Calculated properties

MnPd4 (I4/m) by DFT (r2SCAN) (remark: metallic, and in good metals electrons carry most of the heat) -> κ_e at 300 K (Wiedemann–Franz, PBEsol) 28 W m-1 K-1, ratio of bulk to shear moduli (K/G) 3.08, longitudinal sound velocity 4.71 km s⁻¹, shear sound velocity 2.24 km s⁻¹, average sound speed v_avg 2.52 km s⁻¹, Debye characteristic temperature 305 K, minimum lattice thermal conductivity κ_min 0.84 W m-1 K-1